Formula; Space group; System; Theory; Remark; Result
c-elemental silicon; -; interstitial germanium atom, minimum-energy configuration at every charge state; DD-r²SCAN; -; "relaxation volume (charge +2, Fermi level at the valence band top) 16.0 Å³; relaxation volume (charge +2, Fermi level at the conduction band bottom) 10.6 Å³; slope of the formation energy with tensile biaxial strain in the (001) plane (charge +2, Fermi level at the valence band top) -125 meV/%; slope of the formation energy with tensile strain under uniaxial stress along [110] (charge +2, Fermi level at the valence band top) -59 meV/%"
α-cristobalite SiO2(101) with 4.9 single silanols per nm²; -; "reaction O-InMe2* + O3 → O-InMe(CH2-OOOH)* (oxidant's insertion; following O-H* + InMe3 → O-InMe2* + CH4; the grafted In is bonded to one O and one OH of the surface), 1.63 nm² cell"; rev-vdW-DF2//r²SCAN+rVV10; "not checked against measurements; one determinant describes ozone poorly"; "transition-state energy (relative to the separated reactants) 0.52 eV; reverse barrier 2.33 eV"
bare Mo(110) surface; -; "reaction MoCl5 → MoCl4* + Cl* at a full inhibitor layer of butyl(dimethylamino)dimethylsilane (bound by SiMe2(nBu)(NMe2) → SiC8H20N* + ½ H2; 2.0 per nm²), 1.54 nm² surface unit cell, gas-phase pressure of 10 Pa"; transition-state theory on r²SCAN+rVV10; "not checked against measurements; an upper limit; other bonds change too; the adsorbed precursor is ionized, so this holds only at about one per cell; the inhibitors move aside, over an unknown barrier; with estimated vibrations"; "log10 of the net rate per site in s⁻¹, ignoring competing reactions (250 °C) 4.1; log10 of the net rate per site in s⁻¹, ignoring competing reactions (400 °C) 4.1; log10 of the net rate per site in s⁻¹, ignoring competing reactions (550 °C) 4.0"
a-InGaZnO₄ model prepared by cooling at 270 K/ps; -; O atom (bonded to 1 In and 3 Zn at 1.89 to 2.17 Å) (the lower in coupling of 2 such), non-defective cell, melt-quench realization 8; HSE06 on r²SCAN geometries; "such values missed their lab check; a learned potential made the glass"; quadrupole coupling C_Q of ¹⁷O 2.67 MHz
bare Ru(0001) surface; -; inhibitor layer of benzotriazole (bound by benzotriazole → C6H5N3*), cell footprint 1.57 nm²; RPBE//r²SCAN+rVV10; r2SCAN+rVV10 missed its lab check on layers' densities and losses; "reaction energy per added molecule (from 0 to 0.6 per nm²) -1.59 eV; reaction energy per added molecule (from 0.6 to 1.3 per nm²) -1.04 eV; reaction energy per added molecule (from 1.3 to 1.9 per nm²) -0.53 eV; reaction energy per added molecule (from 1.9 to 2.5 per nm²) -0.56 eV"
amorphous In-Ga-Zn oxide (In:Ga:Zn = 5:1:6); -; "O vacancy (charge +1; the missing O was bonded to 1 In, 1 Ga and 2 Zn; nearest metals Ga at 1.9 Å, In at 2.0 Å, Zn at 2.0 Å, Zn at 2.8 Å and Zn at 2.9 Å)"; LAK on r²SCAN geometries; "not checked against measurements; a learned potential made the glass; it may ionize in a larger cell; this form is never the stable one in HSE06"; "standard deviation of the whole ESR pattern from In, Ga and H hyperfine splittings 238.6 mT; standard deviation of the whole ESR pattern from In, Ga and H hyperfine splittings (without the nucleus that adds most) 16.8 mT; participation ratio of the spin (as a share of a cell of about 160 atoms) 0.063"
HfO2; Pca21; interstitial Cr; r²SCAN with HSE06 band edges; "a lower state may be missing; less sure for a partly filled d or f shell; an unsure finite-size correction; the carriers may be the host's own; a charge may not be stable; the host's gap may be too narrow"; "transition level above valence band (+5/+4) 0.48 eV; transition level below conduction band (+5/+4) 5.60 eV"
La-doped polar orthorhombic HfO₂ (Pca2₁) with La on 6.25% of cation sites and charge-compensating vacancies on 1.56% of O sites; -; film orientation (111), biaxial strain -1%, alloy model: one Hf₃₀La₂O₆₃ SQS, domain state: single, tensor axes: 1 = long axis, 3 = P direction from the fluorite reference; r²SCAN+rVV10; not checked against measurements; "piezoelectric constant e33 -1.55 C/m²; piezoelectric constant e31 -1.38 C/m²; piezoelectric constant e32 -1.52 C/m²; piezoelectric constant e15 -0.28 C/m²; piezoelectric constant e24 0.60 C/m²"
aqueous cleavage of the Si-O bond of Si(CH3)3-OSi(OH)3 (a cluster model of a silylated oxide or low-k film) by HF with acetic acid; -; reactants plus 3 explicit H2O, preformed etchant complex conc. 1 M, associative mechanism; ωB97M-V/SMD//B3LYP-D4; this method missed its lab check; "Gibbs energy of the reactant complex relative to the separated reactants (25 °C) 12.6 kJ/mol; Gibbs energy of the first transition state relative to the separated reactants (Si-F forms and 2 H transfers, 25 °C) 88.6 kJ/mol; Gibbs energy of the intermediate relative to the separated reactants (adduct, 25 °C) 88.2 kJ/mol; Gibbs energy of the second transition state relative to the separated reactants (Si-O breaks and 3 H transfers, 25 °C) 92.0 kJ/mol; Gibbs energy of the product complex relative to the separated reactants (25 °C) 7.3 kJ/mol"
OH-terminated amorphous TiO₂ (4.1 OH nm⁻²); -; "tetrakis(dimethylamido)titanium adsorbed on a full inhibitor layer of (dimethylamino)trimethylsilane (bound by SiMe3(NMe2) + H* → SiC3H9* + C2H7N; 3.4 per nm²), less one molecule per cell,, cell footprint 1.46 nm²"; optB88-vdW//r²SCAN+rVV10; "not checked against measurements; one patch of a glass that a learned potential made"; molecular adsorption energy (negative if bound) -1.08 eV
bare Cu(111); -; reaction Hf(MeCp)2Me(OMe) → Hf(MeCp)2(OMe)* + Me* (Hf(MeCp)2Me(OMe) = methoxo(methyl)bis(methylcyclopentadienyl)hafnium), 1.48 nm² cell; rev-vdW-DF2//r²SCAN+rVV10; not checked against measurements; reaction energy (from the separated reactants to the adsorbed products) -0.64 eV
amorphous Al2O3 with 7.2 OH per nm²; -; "reaction O-H* + MoOCl4 → O-MoOCl3* + HCl at a full inhibitor layer of bis(dimethylamino)dimethylsilane (bound by SiMe2(NMe2)2 + H* → SiC4H12N* + C2H7N; 1.8 per nm²), less one molecule per cell,, 1.11 nm² cell, gas at 10 Pa"; transition-state theory on rev-vdW-DF2//r²SCAN+rVV10; "not checked against measurements; one patch of a glass that a learned potential made; other bonds change too; the slab has a lower form; with estimated vibrations"; "log10 of the net rate per site in s⁻¹, ignoring competing reactions (250 °C) 4.2; log10 of the net rate per site in s⁻¹, ignoring competing reactions (400 °C) 4.1; log10 of the net rate per site in s⁻¹, ignoring competing reactions (550 °C) 3.8"